First-principles data

Q: What does r²SCAN on HSE06 geometries give for a Be substitutional paired with an O substitutional (BeC–OC) in cubic diamond (C) (charge -1, spin 1/2, about Cs symmetry, nucleus: C with 4 C at 1.53 to 1.55 Å, 2.33 Å from the atom with the most spin)?
A: The spin density integrated over the atom's Voronoi cell is 0.034 electrons.

Task: estimate the LC-ωPBE-D3(BJ)/SMD//B3LYP-D4 result for HF2⁻ attack on a Sc(OH)F(H2O)-OSc(OH)2(H2O) cluster representing Sc2O3 with Sc–O bond rupture in aqueous medium (extra explicit waters: 3, etchant: 1 M, path: new group binds to the metal first) (remark: this method missed its lab check; includes the metal's uptake of water; the metal may hold too few waters; forms with a further bridge, which can be much lower, were left out).
Answer: G_rel of the reactant complex (RC) at 25 °C, with the infinitely separated reactants set to zero -70.4 kJ mol⁻¹, Gibbs energy of activation Δ‡G for TS1 measured from the isolated reactants (formation of the Sc-F bond, 25 °C) -56.1 kJ mol⁻¹ and third-intermediate free energy relative to infinitely separated reactants (non-water ligand added to the metal, bond still intact, T = 25 °C) -96.2 kJ mol⁻¹

Q: What does r²SCAN on HSE06 geometries give for a Be substitutional on Si (BeSi) in beta-SiC (3C polytype, charge -1, spin 1/2, about C3v symmetry, nucleus: C with 4 Si at 1.88 to 1.90 Å, 2.95 Å from the atom with the most spin, mean of 3 alike) (remark: in a test radical the isotropic part was over 25% off the all-electron value)?
A: The ¹³C Fermi contact term a is 16.7 MHz and the ¹³C anisotropic hyperfine parameter b (A∥ = a + 2b) is 5.14 MHz.

Task: estimate the DFT-HSE06 result for an O vacancy close to the interface of a HfO2/SiO2 gate stack on Si0.75Ge0.25(001) biaxially strained to match Si (0.3 Å into the Si0.75Ge0.25 from interface 1, the upper (001) face of Si0.75Ge0.25 against SiO2, total charge 0, reaction: Si-Si + H2S → Si-SH + H-Si) (remark: one path at one site in one model; an end point may not be fully relaxed; more than one step, with one saddle converged; not checked against measurements).
Answer: relative energy of the transition state (zero: separated neutral site and H2S gas molecule) 1.29 eV

Q: What does HSE06 ΔSCF on r²SCAN+rVV10 geometries give for a surface In atom (bonded to 3 As, and to Br of the adsorbate; 0.3 Å below the adsorbate-free surface's top heavy atom) beside reacted HBr (split into Br (on In) and H (on As)) on pristine In0.5Ga0.5As (110) facet (adsorption density 0.69 nm⁻²) (remark: its lab check passed, but had no case like this; the alloy is an ordered stand-in; its calibration, in a metal, may not carry over; other products may be lower)?
A: The E_B(In 3d5/2) (adsorbate-free surface E_vac = 0, calibrated to one experimental line) is 448.81 eV.

Q: What does RPBE give for Ta_3/θ-TaN(0001):NH (1 ML, on the next N sites) (lowest-energy isomer located, incl. any surface reaction) (remark: the same calculation in r2SCAN+rVV10 missed its lab check; it reacts with the surface, and a lower structure may well be missing; an idealized termination)?
A: The energy per atom to break the cluster up completely into isolated adatoms on the surface is 0.21 eV and the E/atom above the bulk metal is -0.48 eV.

Q: What does binary-encounter-Bethe (BEB) theory on G0W0 levels//ωB97X-D3(BJ) give for gaseous SiCl(OMe)2 (name: chlorodimethoxosilicon) (remark: not checked against measurements)?
A: The electron kinetic energy at the ionisation cross-section peak (E_peak) is 77 eV.

Q: What does RPBE give for N at an interstitial site paired with a Hf-site vacancy (N_i–V_Hf) in Hf2Si (space group I4/mcm) (remark: not checked against measurements)?
A: The relative formation energy of N (most stable site = 0) under extreme Hf-rich conditions, at which a native defect forms at no energy cost is 4.66 eV, the relative formation energy of N (most stable site = 0) under extreme Si-rich conditions, at which a native defect forms at no energy cost is 2.34 eV and the defect formation energy relative to the lowest-energy N site, with chemical potentials halfway between their extremes is 3.35 eV.

Task: estimate the DFT-r2SCAN result for Re on Zr's site in ZrO2 (space group Pca21) (remark: the spin is unsure).
Answer: unpaired-spin count for q = -5 0.0

Task: estimate the TASK on r²SCAN+rVV10 geometries result for Ge-doped γ-InSe (space group R3m), 6.25% Ge on the In sublattice, 1.1×10²¹ cm⁻³ (bulk layered material, dopants in the neutral charge state, periodically repeated, on the site beside 3 Se and 1 In above the midplane of its layer (along z), pristine-host r2SCAN+rVV10 cell, 3m point symmetry, without SOC) (remark: not checked against measurements; another form is close in energy, and other methods may prefer it; its carriers are neither clearly free nor bound).
Answer: computed mean in-gap impurity-band position ⟨E_IB⟩ − E_VBM (minority spin) 1.44 eV, computed lower edge of the spin-down (minority) in-gap impurity band relative to E_V 0.79 eV, computed upper limit of the minority-spin band of impurity gap states above the valence-band maximum (VBM) 1.73 eV, percentage occupancy of the spin-down (minority) impurity band in the gap 21 %, fraction of the minority-spin in-gap impurity band localized on Ge 25 % and percentage of the dopant-induced minority-spin band in the gap residing on the atoms next to germanium 51 %

Q: What does LAK on r²SCAN geometries give for a Ga atom (bonded to 4 O at 1.84 to 1.87 Å) in non-crystalline In-Ga oxide of metal composition In:Ga = 1:2 (defect-free, melt-quenched sample 7) (remark: such values missed their lab check; a learned potential made the glass)?
A: The ⁷¹Ga quadrupole coupling C_Q (eQV_zz/h) is 12.7 MHz.

Task: estimate the harmonic transition-state theory on rev-vdW-DF2 result for the reaction Ru(C6H6)(chd)* + O* → Ru(chd)* + cyclo[CH(O)CHCHCHCHCH]* on Ru(10-11) (chd: 1,3-cyclohexadiene) (remark: this method missed its lab check on barriers; an adsorbate's ring lies on the surface, and has nearly left its metal; only an estimate, as no saddle converged).
Answer: common logarithm of the rate constant of the back reaction in s⁻¹ per site, at 300 °C and unit coverages -13.9

Q: What does RPBE//rev-vdW-DF2 give for the reaction Co(tmeda)Cl2* → Co(CH3N(CH2)CH2CH2N(CH3)CH3)Cl2* + H* on Co/Si-terminated CoSi(100) precovered with 10.2 H per nm² (1.56 nm² cell, tmeda: tetramethylethylenediamine)?
A: The E_TS relative to the gas-phase reactant is 3.15 eV.

Q: What does PBEsol on r²SCAN geometries give for a single interstitial Bi atom in a-Ta50C25N25 (initial guess: largest voids, structure relaxed, mean across sites) (remark: not checked against measurements; a learned potential made the glass; an estimate, as the glass settled further at some sites)?
A: The solution energy relative to bulk Bi is 2.25 eV.

Task: estimate the HSE06 ΔSCF on r²SCAN geometries result for N on O's site next to Ti on Hf's site in HfSiO4 (space group I41/amd) (charge +1, atom: N with 1 O at 1.51 Å, 1 Si at 1.77 Å, 1 Ti at 2.16 Å and 1 Hf at 2.30 Å, part of the defect) (remark: such values missed their lab check).
Answer: N 1s XPS chemical shift vs. N on the O site (q = -1) 4.68 eV

Q: What does DFT-r2SCAN give for Ru at the coherent interface of Ir(111) with Ru(0001) (energetically preferred site, coverage of one solute per 0.77 nm², surface cells matched 1:1, misorientation 0°, Ru in-plane strains 0.5% and 0.5%) (remark: an idealized interface, with no sites tried inside the Ru)?
A: The shortest Ru-Ir distance from the solute is 2.70 Å, the QTAIM charge of the Ru solute is 0.37 e and the Voronoi cell volume of the Ru solute is 14.1 Å³.

Task: estimate the ωB97M-V with measured sublimation enthalpies and rev-vdW-DF2's formation energy of the solid result for the reaction Ti(N(CH3)2)4(g) + 1/3 Si3H8(g) → TiSi(s) + 4 CH3NCH2(g) + 10/3 H2(g) (remark: this method missed its lab check).
Answer: enthalpy of reaction at 298 K 3.52 eV

Q: What does DD-r²SCAN + one-dimensional multiphonon theory with HSE06 coupling give for an O-site vacancy (VO) in θ-Al2O3 (O site, CN = 3 (Al), d_avg = 1.79 Å, M = 1 μB (q = +1), 0 μB (q = 0), metastable at q = +1) (remark: one charge is never the lowest (negative U); other routes probably dominate; such values missed their lab check badly, and real capture can be far faster)?
A: The direct nonradiative multiphonon electron capture cross section at T = 300 K, initial charge state +1 is 5.6e-24 cm².

Q: What does DFT-PBEsol give for the band of the antisymmetric C-H stretch of CH3 bonded to N (the lower in wavenumber of 2 such; 5 modes per cell) at the reacting site after the step La-O-H* + Hf(NMe2)4 → La-O-Hf(NMe2)3* + HNMe2 (earlier: LaCp3 binds at O-H and loses Cp as CpH, then H2O replaces the grafted group's Cp with OH, releasing CpH (twice)) on α-cristobalite SiO2(101) surface with 4.9 single silanol groups per nm² (cell area 1.6 nm²) (remark: not checked against measurements; another conformer than in r2SCAN+rVV10; other bonds also changed, which the equation doesn't show; the product may have lower forms; rough, from few k-points)?
A: The I_IR per cell (in-plane, x + y) is 200 km/mol.

Q: What does DFT-HSE06 give for a Mn substitutional on Sn (MnSn) in rutile SnO2 (charge -1, spin 2, about C2h symmetry, nucleus: Sn with 6 O at 2.00 to 2.08 Å, 3.71 Å from the atom with the most spin, mean of 2 alike) (remark: rough, as it's sensitive to the k-mesh; the isotropic part lacks core polarization)?
A: The ¹¹⁹Sn isotropic hyperfine parameter is -27.5 MHz and the ¹¹⁹Sn dipolar hyperfine coupling T (A∥ = a_iso + 2T) is -1.11 MHz.

Task: estimate the rev-vdW-DF2 result for an ordered monolayer of the phosphonic acid C6H7O3P (R-PO(OH)2 → RPO3H* + ½ H2, R = phenyl) on clean Ni(111) (3.85 × 10¹⁴ molecules/cm², 2 per cell) (remark: this kind of calculation missed its lab check).
Answer: ML thickness (top atom of uncoated substrate to top atom of film, leaving out H) 6.7 Å

Q: What does G0W0@ωB97X-D3(BJ)//ωB97X-D3(BJ) give for gaseous WCl4(OH) (name: tetrachloro(hydroxo)tungsten) (remark: not checked against measurements)?
A: The IE of occupied level 1, numbered from the top with degenerate levels merged is 8.7 eV, the IE of occupied level 2, numbered from the top with degenerate levels merged is 11.2 eV, the IE of occupied level 3, numbered from the top with degenerate levels merged is 11.5 eV, the IE of occupied level 4, numbered from the top with degenerate levels merged is 11.8 eV, the IE of occupied level 5, numbered from the top with degenerate levels merged is 12.0 eV and the IE of occupied level 6, numbered from the top with degenerate levels merged is 12.5 eV.

Task: estimate the r²SCAN molecular dynamics result for the recoil ejection of F from the surface of hydroxylated monoclinic HfO2(001), with 7.6 bridging OH per nm², then modified (OH replaced by F: 0.9 per nm²) (kick along the outward normal to the F atom, which has 2 F-Hf bonds to the surface and lies 0.60 Å below the highest atom, 1.06 nm² cell at 0 K, one trajectory after a recoil of 9.518 eV) (remark: the fragment may still share charge with the slab where its flight was stopped).
Answer: fluorine height increase Δh at 5.58 fs 0.54 Å, fluorine height increase Δh at 11.61 fs 1.07 Å, fluorine height increase Δh at 17.13 fs 1.52 Å, fluorine height increase Δh at 24.39 fs 2.05 Å, fluorine height increase Δh at 32.31 fs 2.59 Å and fluorine height increase Δh at 39.35 fs 3.03 Å

Q: What does DFT-HSE06 give for oxygen vacancy with 2 incorporated hydrogen atoms near the interface of amorphous La2O3 on amorphous SiO2 (at a depth of 1.8 Å in amorphous La2O3 from interface 1) (remark: one site in one model; the passivant doesn't stay bonded at the defect; the defect moves or rebonds away from this site; includes a wider rearrangement of the stack; an unsure charge correction; its depth differs with its charge; this method missed its lab check)?
A: The (+4/+2) charge transition level above the a-La2O3 VBM is 2.90 eV.

Task: estimate the rev-vdW-DF2 result for CH3 on Al/Ni-terminated NiAl(110) in the presence of preadsorbed PF3 (3.2 × 10¹⁴ cm⁻²) (surface cell area 0.94 nm²).
Answer: net adsorbate charge (Bader partitioning of the electron density) -0.53 e, work function shift upon adsorption -0.21 eV and highest harmonic wavenumber of the adsorbate 2914 1/cm

Task: estimate the DD-r²SCAN result for a Zn-site vacancy (VZn) in zincblende ZnSe (net magnetization 1 μB (q = +1), 0 μB (q = 0)) (remark: the same atoms are lower as another defect).
Answer: ε(+/0) − E_v 0.22 eV and E_c − ε(+/0) 2.59 eV

Q: What does rev-vdW-DF2 give for MoI4 on Mo(110) with 10.7 preadsorbed O atoms per nm² (surface cell area 1.12 nm²) (remark: the layer rearranges into a higher form than its reference, and a lower one may exist; it may split as it lands; the layer has a lower arrangement that the search missed)?
A: The shortest bond between an Mo atom of the adsorbate and an Mo atom of the surface is 2.63 Å, the shortest adsorbate-to-substrate I–Mo bond distance is 2.90 Å and the r_max(Mo–I), adsorbate-internal bonds is 2.83 Å.

Q: What does a collision-limit estimate on r²SCAN-D4//PBE0-D3(BJ) give for the gas-phase reaction HfH(OMe)3 → Hf(OMe)3 + H (remark: not checked against measurements)?
A: The log10 k_∞ (s⁻¹), upper bound, 200 °C is -18.2, the log10 k_∞ (s⁻¹), upper bound, 300 °C is -12.0 and the log10 k_∞ (s⁻¹), upper bound, 400 °C is -7.6.

Q: What does G0W0@ωB97X-D3(BJ)//ωB97X-D3(BJ) give for gaseous CMe4 (name: neopentane) (remark: not checked against measurements)?
A: The IE of occupied level 6, numbered from the top with degenerate levels merged is 22.3 eV and the IE of occupied level 7, numbered from the top with degenerate levels merged is 25.9 eV.

Task: estimate the PBEsol ΔSCF on r²SCAN+rVV10 geometries result for a C atom (in C2H5; bonded to 3 H and C) of reacted AlEt3 (split into C4H11AlO (with OH from the slab, with no bond to the surface) and C2H5 (on Si)) on (100) surface of Si0.5Ge0.5 with each dimer capped by OH at silicon and H at germanium, the groups alternating sides along the row (adsorption density 0.82 nm⁻²) (remark: not checked against measurements; one random arrangement of the alloy; other products may be lower).
Answer: ΔE_B(C 1s) relative to C bound to 3 H and C in the free Al(C2H5)3 molecule -1.28 eV

Task: estimate the DFT-r2SCAN result for an O atom (bonded to 4 Zn; 3.83 Å from the defect) at interstitial H (charge -1; as a hydroxyl; nearest metals Zn at 2.0 Å, Zn at 2.3 Å, Zn at 2.5 Å, Zn at 2.5 Å and Zn at 2.8 Å) in non-crystalline In-Zn oxide of metal composition In:Zn = 1:5 (remark: such values missed their lab check; a learned potential made the glass; it may ionize in a larger cell; metals trap two of the electrons, and in HSE06 such forms are almost never as stable as charge +1).
Answer: electric quadrupole coupling constant C_Q of the O-17 nucleus -0.92 MHz and η_Q 0.63

Q: What does HSE06 on r²SCAN geometries give for an O atom (bonded to 2 Ga and 1 Zn; 3.93 Å from the defect) at interstitial H (charge +1; as a hydroxyl; nearest metals Ga at 2.2 Å, Ga at 2.4 Å, Ga at 2.6 Å, Ga at 3.1 Å and Zn at 3.3 Å) in non-crystalline Ga-Zn oxide of metal composition Ga:Zn = 2:1 (remark: such values missed their lab check; a learned potential made the glass)?
A: The electric quadrupole coupling constant C_Q of the O-17 nucleus is 5.45 MHz.